Computed values

Al1 As1 Ge2 Si2 (Pmn21) (temperature: 300) was studied in Boltzmann equation in r2SCAN+rVV10, where its isotropically averaged lattice contribution to the thermal conductivity at 300 K (vdW-corrected r2SCAN) equals 72.6 W/m-K, its lowest directional κL at 300 K (r2SCAN, phonon BTE) equals 58.30 W/m-K, its highest-to-lowest directional ratio of lattice thermal conductivity κl at 300 K obtained by solving the BTE with r2SCAN force constants equals 1.53, its average relative linewidth ⟨Γ/ω⟩ at 300 K from the r2SCAN phonon Boltzmann equation equals 0.20 % and its fractional contribution of intermode tunnelling to κph at T = 300 K from the phonon Boltzmann equation in r2SCAN equals 1.25 %.
Be5 S1 Se4 (I-4m2) (temperature: 300) was studied in Boltzmann equation in r2SCAN+rVV10, where its isotropically averaged lattice contribution to the thermal conductivity at 300 K (vdW-corrected r2SCAN) equals 63.7 W/m-K, its lowest directional κL at 300 K (r2SCAN, phonon BTE) equals 39.62 W/m-K, its highest-to-lowest directional ratio of lattice thermal conductivity κl at 300 K obtained by solving the BTE with r2SCAN force constants equals 1.91, its average relative linewidth ⟨Γ/ω⟩ at 300 K from the r2SCAN phonon Boltzmann equation equals 0.23 % and its fractional contribution of intermode tunnelling to κph at T = 300 K from the phonon Boltzmann equation in r2SCAN equals 0.26 %.
Within Boltzmann equation in r2SCAN+rVV10, Be1 Cs2 Ge1 Te4 (Fddd) (temperature: 300) is found to have an isotropically averaged lattice contribution to the thermal conductivity at 300 K (vdW-corrected r2SCAN) of 0.41 W/m-K, a lowest directional κL at 300 K (r2SCAN, phonon BTE) of 0.22 W/m-K, a highest-to-lowest directional ratio of lattice thermal conductivity κl at 300 K obtained by solving the BTE with r2SCAN force constants of 3.38, an average relative linewidth ⟨Γ/ω⟩ at 300 K from the r2SCAN phonon Boltzmann equation of 4.95 % and a fractional contribution of intermode tunnelling to κph at T = 300 K from the phonon Boltzmann equation in r2SCAN of 25.25 %.
Within Boltzmann equation in r2SCAN+rVV10, Pr2O2S (praseodymium oxysulphide) (P-3m1) (temperature: 300) is found to have an isotropically averaged lattice contribution to the thermal conductivity at 300 K (vdW-corrected r2SCAN) of 15.9 W/m-K, a lowest directional κL at 300 K (r2SCAN, phonon BTE) of 12.25 W/m-K, a highest-to-lowest directional ratio of lattice thermal conductivity κl at 300 K obtained by solving the BTE with r2SCAN force constants of 1.45, an average relative linewidth ⟨Γ/ω⟩ at 300 K from the r2SCAN phonon Boltzmann equation of 1.00 % and a fractional contribution of intermode tunnelling to κph at T = 300 K from the phonon Boltzmann equation in r2SCAN of 0.00 %.
Within Boltzmann equation in r2SCAN+rVV10, Cd1 In2 P4 Sn1 (I-4) (temperature: 300) is found to have an isotropically averaged lattice contribution to the thermal conductivity at 300 K (vdW-corrected r2SCAN) of 25.2 W/m-K, a lowest directional κL at 300 K (r2SCAN, phonon BTE) of 23.93 W/m-K, a highest-to-lowest directional ratio of lattice thermal conductivity κl at 300 K obtained by solving the BTE with r2SCAN force constants of 1.08, an average relative linewidth ⟨Γ/ω⟩ at 300 K from the r2SCAN phonon Boltzmann equation of 0.34 % and a fractional contribution of intermode tunnelling to κph at T = 300 K from the phonon Boltzmann equation in r2SCAN of 0.38 %.
Within Boltzmann equation in r2SCAN+rVV10, Be5 Se1 Te4 (I-4) (temperature: 300) is found to have an isotropically averaged lattice contribution to the thermal conductivity at 300 K (vdW-corrected r2SCAN) of 40.5 W/m-K, a lowest directional κL at 300 K (r2SCAN, phonon BTE) of 40.34 W/m-K, a highest-to-lowest directional ratio of lattice thermal conductivity κl at 300 K obtained by solving the BTE with r2SCAN force constants of 1.01, an average relative linewidth ⟨Γ/ω⟩ at 300 K from the r2SCAN phonon Boltzmann equation of 0.24 % and a fractional contribution of intermode tunnelling to κph at T = 300 K from the phonon Boltzmann equation in r2SCAN of 0.24 %.
As2 Cs2 In1 Na1 (Ibam) (temperature: 300) was studied in Boltzmann equation in r2SCAN+rVV10, where its isotropically averaged lattice contribution to the thermal conductivity at 300 K (vdW-corrected r2SCAN) equals 1.35 W/m-K, its lowest directional κL at 300 K (r2SCAN, phonon BTE) equals 0.75 W/m-K, its highest-to-lowest directional ratio of lattice thermal conductivity κl at 300 K obtained by solving the BTE with r2SCAN force constants equals 2.55, its average relative linewidth ⟨Γ/ω⟩ at 300 K from the r2SCAN phonon Boltzmann equation equals 1.93 % and its fractional contribution of intermode tunnelling to κph at T = 300 K from the phonon Boltzmann equation in r2SCAN equals 5.56 %.
Within Boltzmann equation in r2SCAN+rVV10, ScBr3 (scandium tribromide) (R-3c) (temperature: 300) is found to have an isotropically averaged lattice contribution to the thermal conductivity at 300 K (vdW-corrected r2SCAN) of 2.46 W/m-K, a lowest directional κL at 300 K (r2SCAN, phonon BTE) of 2.16 W/m-K, a highest-to-lowest directional ratio of lattice thermal conductivity κl at 300 K obtained by solving the BTE with r2SCAN force constants of 1.41, an average relative linewidth ⟨Γ/ω⟩ at 300 K from the r2SCAN phonon Boltzmann equation of 2.30 % and a fractional contribution of intermode tunnelling to κph at T = 300 K from the phonon Boltzmann equation in r2SCAN of 7.63 %.
c-boron monoarsenide (temperature: 300) was studied in Boltzmann equation in r2SCAN+rVV10, where its isotropically averaged lattice contribution to the thermal conductivity at 300 K (vdW-corrected r2SCAN) equals 1424.90 W/m-K, its lowest directional κL at 300 K (r2SCAN, phonon BTE) equals 1424.94 W/m-K, its highest-to-lowest directional ratio of lattice thermal conductivity κl at 300 K obtained by solving the BTE with r2SCAN force constants equals 1.00, its average relative linewidth ⟨Γ/ω⟩ at 300 K from the r2SCAN phonon Boltzmann equation equals 0.03 % and its fractional contribution of intermode tunnelling to κph at T = 300 K from the phonon Boltzmann equation in r2SCAN equals 0.04 %. Experiment gives it a thermal conductivity of 1260 W/(m K) (zincblende, single crystal, 298 K, isotopically pure 10B, highest of many spots, time-domain thermoreflectance).
Within Boltzmann equation in r2SCAN+rVV10, Pd1 Rb2 Sn2 Te9 Tl2 (Fmmm) (temperature: 300) is found to have an isotropically averaged lattice contribution to the thermal conductivity at 300 K (vdW-corrected r2SCAN) of 0.47 W/m-K, a lowest directional κL at 300 K (r2SCAN, phonon BTE) of 0.39 W/m-K, a highest-to-lowest directional ratio of lattice thermal conductivity κl at 300 K obtained by solving the BTE with r2SCAN force constants of 1.61, an average relative linewidth ⟨Γ/ω⟩ at 300 K from the r2SCAN phonon Boltzmann equation of 4.61 % and a fractional contribution of intermode tunnelling to κph at T = 300 K from the phonon Boltzmann equation in r2SCAN of 25.78 %.
Co1 S2 Zn1 (R3m) (temperature: 300) was studied in Boltzmann equation in r2SCAN+rVV10 (remark: without scattering by spins), where its isotropically averaged lattice contribution to the thermal conductivity at 300 K (vdW-corrected r2SCAN) equals 46.5 W/m-K, its lowest directional κL at 300 K (r2SCAN, phonon BTE) equals 43.88 W/m-K and its highest-to-lowest directional ratio of lattice thermal conductivity κl at 300 K obtained by solving the BTE with r2SCAN force constants equals 1.09.
Bi1 K1 Sr1 (Pnma) (temperature: 300) was studied in Boltzmann equation in r2SCAN+rVV10, where its isotropically averaged lattice contribution to the thermal conductivity at 300 K (vdW-corrected r2SCAN) equals 0.96 W/m-K, its lowest directional κL at 300 K (r2SCAN, phonon BTE) equals 0.67 W/m-K, its highest-to-lowest directional ratio of lattice thermal conductivity κl at 300 K obtained by solving the BTE with r2SCAN force constants equals 1.75, its average relative linewidth ⟨Γ/ω⟩ at 300 K from the r2SCAN phonon Boltzmann equation equals 2.33 % and its fractional contribution of intermode tunnelling to κph at T = 300 K from the phonon Boltzmann equation in r2SCAN equals 8.42 %.
Al1 Be4 Sb1 Te4 (R3m) (temperature: 300) was studied in Boltzmann equation in r2SCAN+rVV10, where its isotropically averaged lattice contribution to the thermal conductivity at 300 K (vdW-corrected r2SCAN) equals 34.1 W/m-K, its lowest directional κL at 300 K (r2SCAN, phonon BTE) equals 25.21 W/m-K, its highest-to-lowest directional ratio of lattice thermal conductivity κl at 300 K obtained by solving the BTE with r2SCAN force constants equals 1.53, its average relative linewidth ⟨Γ/ω⟩ at 300 K from the r2SCAN phonon Boltzmann equation equals 0.36 % and its fractional contribution of intermode tunnelling to κph at T = 300 K from the phonon Boltzmann equation in r2SCAN equals 0.28 %.
Within Boltzmann equation in r2SCAN+rVV10, Cs3 Sb1 Te4 (Pnma) (temperature: 300) is found to have an isotropically averaged lattice contribution to the thermal conductivity at 300 K (vdW-corrected r2SCAN) of 0.24 W/m-K, a lowest directional κL at 300 K (r2SCAN, phonon BTE) of 0.20 W/m-K, a highest-to-lowest directional ratio of lattice thermal conductivity κl at 300 K obtained by solving the BTE with r2SCAN force constants of 1.44, an average relative linewidth ⟨Γ/ω⟩ at 300 K from the r2SCAN phonon Boltzmann equation of 6.60 % and a fractional contribution of intermode tunnelling to κph at T = 300 K from the phonon Boltzmann equation in r2SCAN of 48.34 %.
Be1 Se2 Zn1 (R3m) (temperature: 300) was studied in Boltzmann equation in r2SCAN+rVV10, where its isotropically averaged lattice contribution to the thermal conductivity at 300 K (vdW-corrected r2SCAN) equals 23.3 W/m-K, its lowest directional κL at 300 K (r2SCAN, phonon BTE) equals 19.97 W/m-K, its highest-to-lowest directional ratio of lattice thermal conductivity κl at 300 K obtained by solving the BTE with r2SCAN force constants equals 1.25, its average relative linewidth ⟨Γ/ω⟩ at 300 K from the r2SCAN phonon Boltzmann equation equals 0.66 % and its fractional contribution of intermode tunnelling to κph at T = 300 K from the phonon Boltzmann equation in r2SCAN equals 0.28 %.
Bi1 I3 Pb1 Te1 (P-4m2) (temperature: 300) was studied in Boltzmann equation in r2SCAN+rVV10, where its isotropically averaged lattice contribution to the thermal conductivity at 300 K (vdW-corrected r2SCAN) equals 0.49 W/m-K, its lowest directional κL at 300 K (r2SCAN, phonon BTE) equals 0.47 W/m-K, its highest-to-lowest directional ratio of lattice thermal conductivity κl at 300 K obtained by solving the BTE with r2SCAN force constants equals 1.07, its average relative linewidth ⟨Γ/ω⟩ at 300 K from the r2SCAN phonon Boltzmann equation equals 3.30 % and its fractional contribution of intermode tunnelling to κph at T = 300 K from the phonon Boltzmann equation in r2SCAN equals 16.00 %.